Simulation summary

Compound; Symmetry; Functional; Result
sulvanite Cu3NbTe4; P-43m; r2SCAN+rVV10; B0 61 GPa
Ag5Se3; P-1; r²SCAN; ΔEf -0.08 eV per atom
MgNiGeO4; Imma; r2SCAN+U; B0 192 GPa
FeTeSe; P2_13; r²SCAN; "D_calc 6.55 g cm⁻³; energy relative to competing phases 136 meV atom⁻¹; E_coh 3.29 eV per atom"